r²SCAN predicts that InRhNiLa (Pmma) has an elastic constant (C44) of 42.5 GPa, an elastic constant (C55) of 2.8 GPa and an elastic constant (C66) of 61.7 GPa.
r²SCAN gives Ir2Zr (I41/amd) an elastic constant (C11) of 397 GPa, an elastic constant (C12) of 190 GPa, an elastic constant (C13) of 175 GPa, an elastic constant (C33) of 379 GPa, an elastic constant (C44) of 115 GPa and an elastic constant (C66) of 171 GPa.
r²SCAN predicts that TlPd2Se3 (P-3m1) has an elastic constant (C11) of 83.6 GPa, an elastic constant (C12) of 29.7 GPa, an elastic constant (C13) of 20.1 GPa, an elastic constant (C33) of 25.7 GPa, an elastic constant (C44) of 11.8 GPa and an elastic constant (C14) of 6.4 GPa.
r²SCAN+rVV10 predicts that Sn3F8 (P21/c) has an elastic constant (C11) of 34.4 GPa, an elastic constant (C12) of 19.7 GPa, an elastic constant (C13) of 24.3 GPa, an elastic constant (C22) of 61.2 GPa, an elastic constant (C23) of 26.5 GPa and an elastic constant (C33) of 82.4 GPa.
r²SCAN+rVV10 predicts that C16H12CuN4O4 (C2/c) has an elastic constant (C11) of 24.5 GPa, an elastic constant (C12) of 8.2 GPa, an elastic constant (C13) of 5.7 GPa, an elastic constant (C22) of 17.1 GPa, an elastic constant (C23) of 10.1 GPa and an elastic constant (C33) of 14.9 GPa.
r²SCAN predicts that Au3In4 (C2/m) has an elastic constant (C44) of 26.8 GPa, an elastic constant (C55) of 26.5 GPa, an elastic constant (C66) of 10.6 GPa, an elastic constant (C15) of -4.0 GPa, an elastic constant (C25) of 2.3 GPa and an elastic constant (C35) of 0.1 GPa.
r²SCAN gives Ga3Ir4MnLa2 (P-4m2) an elastic constant (C11) of 210 GPa, an elastic constant (C12) of 86.1 GPa, an elastic constant (C13) of 118 GPa, an elastic constant (C33) of 193 GPa, an elastic constant (C44) of 37.2 GPa and an elastic constant (C66) of 44.3 GPa.
r²SCAN gives ZnCu2Ni (Pmm2) an elastic constant (C11) of 268 GPa, an elastic constant (C12) of 145 GPa, an elastic constant (C13) of 77.9 GPa, an elastic constant (C22) of 206 GPa, an elastic constant (C23) of 145 GPa and an elastic constant (C33) of 275 GPa.
r²SCAN predicts that Ag5Se (Cmmm) has an elastic constant (C11) of 115 GPa, an elastic constant (C12) of 72.2 GPa, an elastic constant (C13) of 86.1 GPa, an elastic constant (C22) of 108 GPa, an elastic constant (C23) of 75.9 GPa and an elastic constant (C33) of 113 GPa.
r²SCAN predicts that Cu3VP4O16 (Pm) has an elastic constant (C44) of 47.1 GPa, an elastic constant (C55) of 50.5 GPa, an elastic constant (C66) of 22.3 GPa, an elastic constant (C15) of 4.3 GPa, an elastic constant (C25) of -1.0 GPa and an elastic constant (C35) of 19.3 GPa.
r²SCAN gives WScC2 (R-3m) an elastic constant (C11) of 543 GPa, an elastic constant (C12) of 124 GPa, an elastic constant (C13) of 152 GPa, an elastic constant (C33) of 492 GPa, an elastic constant (C44) of 203 GPa and an elastic constant (C14) of 36.0 GPa.
r²SCAN predicts that Pb2VO2F5 (P-1) has an elastic constant (C24) of 5.9 GPa, an elastic constant (C25) of -6.1 GPa, an elastic constant (C26) of -2.2 GPa, an elastic constant (C34) of 8.0 GPa, an elastic constant (C35) of 0.3 GPa and an elastic constant (C36) of -5.7 GPa.
r²SCAN+rVV10 gives PdTiTe4 (P2/m) an elastic constant (C44) of 18.5 GPa, an elastic constant (C55) of 13.5 GPa, an elastic constant (C66) of 11.5 GPa, an elastic constant (C15) of 0.1 GPa, an elastic constant (C25) of -5.5 GPa and an elastic constant (C35) of 12.0 GPa.
r²SCAN predicts that HfMgF6 (R-3) has an elastic constant (C11) of 43.6 GPa, an elastic constant (C12) of -28.1 GPa, an elastic constant (C13) of 9.7 GPa, an elastic constant (C33) of 69.4 GPa, an elastic constant (C44) of 29.6 GPa and an elastic constant (C14) of -14.9 GPa.
r²SCAN+rVV10 gives InCaBr3 (Cmcm) an elastic constant (C11) of 40.6 GPa, an elastic constant (C12) of 18.6 GPa, an elastic constant (C13) of 15.9 GPa, an elastic constant (C22) of 27.6 GPa, an elastic constant (C23) of 17.1 GPa and an elastic constant (C33) of 45.1 GPa.
r²SCAN+rVV10 predicts that BiY5Se4 (C2/m) has an elastic constant (C11) of 110 GPa, an elastic constant (C12) of 76.0 GPa, an elastic constant (C13) of 51.7 GPa, an elastic constant (C22) of 128 GPa, an elastic constant (C23) of 34.5 GPa and an elastic constant (C33) of 150 GPa.
r²SCAN gives Ni5InAs (P4/mmm) an elastic constant (C11) of 244 GPa, an elastic constant (C12) of 143 GPa, an elastic constant (C13) of 137 GPa, an elastic constant (C33) of 255 GPa, an elastic constant (C44) of 82.0 GPa and an elastic constant (C66) of 87.9 GPa.
r²SCAN+U gives MoHf2O6 (P-1) an elastic constant (C44) of 152 GPa, an elastic constant (C55) of 112 GPa, an elastic constant (C66) of 150 GPa, an elastic constant (C14) of -3.8 GPa, an elastic constant (C15) of 1.0 GPa and an elastic constant (C16) of -7.4 GPa.
r²SCAN+rVV10 predicts that PdCsH (Cmcm) has an elastic constant (C11) of 41.2 GPa, an elastic constant (C12) of 15.0 GPa, an elastic constant (C13) of 8.3 GPa, an elastic constant (C22) of 24.3 GPa, an elastic constant (C23) of 8.8 GPa and an elastic constant (C33) of 68.4 GPa.
r²SCAN predicts that zeta′-GaAg2 has an elastic constant (C11) of 143 GPa, an elastic constant (C12) of 79.1 GPa, an elastic constant (C13) of 70.9 GPa, an elastic constant (C33) of 148 GPa and an elastic constant (C44) of 20.1 GPa.
r²SCAN gives V4AlC2 (Cmcm) an elastic constant (C11) of 371 GPa, an elastic constant (C12) of 153 GPa, an elastic constant (C13) of 143 GPa, an elastic constant (C22) of 303 GPa, an elastic constant (C23) of 152 GPa and an elastic constant (C33) of 352 GPa.
r²SCAN+rVV10 predicts that Li2C2N8·2H2O (P-1) has an elastic constant (C45) of -0.9 GPa, an elastic constant (C46) of -3.5 GPa and an elastic constant (C56) of -1.7 GPa.
r²SCAN+rVV10 gives C20H16Cd2N10O16 (P-1) an elastic constant (C11) of 32.6 GPa, an elastic constant (C12) of 25.5 GPa, an elastic constant (C13) of 16.5 GPa, an elastic constant (C22) of 38.7 GPa, an elastic constant (C23) of 22.2 GPa and an elastic constant (C33) of 60.3 GPa.
r²SCAN+rVV10 predicts that Sn2MgSe4 (C2) has an elastic constant (C46) of -0.8 GPa.